According to HISS, substitutional titanium on the silicon site in sinoite (Si2N2O) (net magnetization 0 μB (q = 0), 1 μB (q = -1)) (remark: such values missed their lab check) has a luminescence band width at 0 K for capture of an electron by the defect with charge 0 of 0.62 eV and an emission FWHM at 0 K for hole capture in charge state -1 of 0.62 eV.

At the DD-r2SCAN level, substitutional vanadium on the gallium site in zinc-blende GaSb (net magnetization 2 μB (q = 0), 3 μB (q = -1)) (remark: such values missed their lab check) shows an emission FWHM at 0 K for hole capture in charge state -1 of 0.08 eV.

According to HISS, the complex formed by substitutional tin and substitutional tellurium in diamond cubic Si (net magnetization 0 μB (q = +2), 1 μB (q = +1)) (remark: such values missed their lab check) has a luminescence band width at 0 K for capture of an electron by the defect with charge +2 of 0.05 eV and an emission FWHM at 0 K for hole capture in charge state +1 of 0.07 eV.

According to r²SCAN, substitutional nitrogen on the sulfur site in molybdenite (MoS2) (P63/mmc, hexagonal) (net magnetization 1 μB (q = 0), 0 μB (q = -1)) (remark: depends on the cell's size; such values missed their lab check) has a luminescence band width at 0 K for capture of an electron by the defect with charge 0 of 0.05 eV and an emission FWHM at 0 K for hole capture in charge state -1 of 0.05 eV.

At the HISS level, C on O's site in MgO (Fm-3m) (net spin 1 μB at charge -1 and 0 μB at charge -2) (remark: such values missed their lab check) shows a luminescence band width at 0 K for capture of an electron by the defect with charge -1 of 0.70 eV and an emission FWHM at 0 K for hole capture in charge state -2 of 0.70 eV.

At the HISS level, substitutional bismuth on the yttrium site in cubic Y2O3 (Y site surrounded by 6 O atoms averaging 2.28 Å away, m_tot(q = -1) = 1 μB, m_tot(q = -2) = 0 μB, q = -2 not in its ground-state configuration) (remark: one charge is never the lowest (negative U); the host also self-traps holes; such values missed their lab check) shows an emission FWHM at 0 K for hole capture in charge state -2 of 0.44 eV.

According to DD-r2SCAN, P on Si's site next to a vacancy of Ge in zinc-blende SiGe (F-43m) (an ordered alloy, net spin 1 μB at charge 0 and 0 μB at charge -1) (remark: the same atoms are lower as another defect; a lower electronic state was found; such values missed their lab check) has a luminescence band width at 0 K for capture of an electron by the defect with charge 0 of 0.07 eV and an emission FWHM at 0 K for hole capture in charge state -1 of 0.04 eV.

At the DD-r2SCAN level, substitutional technetium on the zinc site in wurtzite ZnO (net magnetization 2 μB (q = +3), 1 μB (q = +2)) (remark: the spin is unsure; such values missed their lab check) shows a luminescence band width at 0 K for capture of an electron by the defect with charge +3 of 0.48 eV and an emission FWHM at 0 K for hole capture in charge state +2 of 0.45 eV.

At the HISS level, the complex formed by substitutional aluminum on the silicon site and substitutional tin on the silicon site in α-quartz SiO2 (P3221, trigonal) (net magnetization 1 μB (q = 0), 0 μB (q = -1)) (remark: the pair isn't bound at some charges; such values missed their lab check) shows a luminescence band width at 0 K for capture of an electron by the defect with charge 0 of 0.68 eV and an emission FWHM at 0 K for hole capture in charge state -1 of 0.59 eV.

According to r²SCAN, the complex formed by substitutional gallium on the indium site and a missing indium atom in bixbyite In2O3 (In sites with 6 O ligands, mean bond length 2.19 Å, and 6 O ligands, mean bond length 2.19 Å, net spin moment 2 μB when the charge is +1 and 1 μB when it is 0) (remark: the same atoms are lower as another defect; such values missed their lab check) has a luminescence band width at 0 K for capture of an electron by the defect with charge +1 of 0.36 eV.

At the HSE06 level, substitutional phosphorus on the nitrogen site in wurtzite AlN (net magnetization 1 μB (q = +3), 0 μB (q = +2)) (remark: the same atoms are lower as another defect; such values missed their lab check) shows a luminescence band width at 0 K for capture of an electron by the defect with charge +3 of 0.58 eV.

At the DD-r2SCAN level, interstitial H in ZrSiO4 (I41/amd) (net spin 0 μB at charge +1 and 1 μB at charge 0) (remark: one charge is never the lowest (negative U); such values missed their lab check) shows an emission FWHM at 0 K for hole capture in charge state 0 of 0.59 eV.